First-principles data

orthorhombic ruthenium diboride, P incorporated on the B sublattice (PB), substituted fraction x = 1/16
functional: r2SCAN meta-GGA
lattice constant a: 2.913 Å
lattice constant b: 4.714 Å
lattice constant c: 4.064 Å
mean distance from the doped site to its 3 nearest neighbours: 2.041 Å
change in volume per atom: 3.749 %

Ta2NbRu2Cu (#99), (110)-oriented surface, 8.5 Å thin film
functional: r2SCAN meta-GGA
work function: 4.4 eV

YScIrZn (#216)
functional: GGA-PBEsol
density of states within about 0.2 eV of the Fermi level: 0.551 states/eV per atom
mean Fermi velocity: 5.388 10⁵ m/s
shear modulus (Hill average): 33.62 GPa
Young's modulus (Hill average): 91.84 GPa
elastic constant C11: 157.5 GPa
elastic constant C12: 92.50 GPa

PtAg, slab cut parallel to the (10-11) plane, ~9 Å thick ({20-21} of the parent hexagonal lattice), outermost Ag replaced by Zn
functional: r2SCAN meta-GGA
density of states within about 0.2 eV of the Fermi level: 0.673 states/eV per atom

BaAu2SnSb (#119), neutral vacancy on the Sn sublattice (VSn), simulation box of 25 atoms
functional: GGA-PBEsol
density of states within about 0.4 eV of the Fermi level: 0.397 states/eV per atom

Mg15Sb (#187)
functional: GGA-PBEsol
density of states within about 0.4 eV of the Fermi level: 0.412 states/eV per atom

PuIn3 (Pm-3m)
functional: DFT-LDA
density of states within about 0.4 eV of the Fermi level: 1.604 states/eV per atom
largest spin moment on one atom: 5.162 μB

Rh2Pd (I4/mmm), Ru substituting for Rh, 1 in 18
functional: PET-OMat-S (machine-learned potential)
substitution energy: 0.0 eV

MgSb4Te7 (#164), neutral vacancy on the Sb sublattice (VSb) (site 1 of 2), 48-atom cell, chemical potentials of the pure elements
functional: rVV10
formation energy: 1.8 eV

Sn3Ge8Si (Pmm2), P substituting for Sn (next to 2 Si and 2 Sn), 1 in 12
functional: r2SCAN meta-GGA
substitution energy: 0.1 eV

Pt2Ni3 (#139)
functional: GGA-PBEsol
density of states within about 0.4 eV of the Fermi level: 1.572 states/eV per atom
spin polarisation near the Fermi level: -41.91 %
largest spin moment on one atom: 0.704 μB

AgCu2 (#139), (110)-oriented surface, 9.6 Å thin film
functional: rev-vdW-DF2
work function: 4.7 eV

TiSi3O8 (#47), neutral vacancy on the Si sublattice (VSi) (site 1 of 3), simulation box of 36 atoms
functional: LDA+U
remark: doubtful: the moment doesn't fit the electron count, so bands are partly filled on this k-mesh
net spin moment of the cell: 3.167 μB
largest spin moment on one atom: 0.419 μB

Ba2Al4Si3Ge (#21), Sn incorporated on the Si sublattice (SnSi) (5-fold site), substituted fraction x = 1/9
functional: r2SCAN meta-GGA
density of states within about 0.4 eV of the Fermi level: 0.305 states/eV per atom

Cu2ZnSiS4 (copper zinc silicon sulfide) (#7), Ag incorporated on the Cu sublattice (AgCu) (site 2 of 2), substituted fraction x = 1/8
functional: HSE06 hybrid DFT
calculated widest gap near the Fermi level: 3.001 eV
calculated gap between filled and empty levels: 3.001 eV
experimental value: undoped Cu2ZnSiS4 (orthorhombic, wurtzite-derived, Pmn21): band gap = 3.04 eV

MgCd3Po4 (#121), Ag incorporated on the Mg sublattice (AgMg), substituted fraction x = 1/4
functional: GAM
remark: doubtful
net spin moment of the cell: 0.468 μB
largest spin moment on one atom: 0.042 μB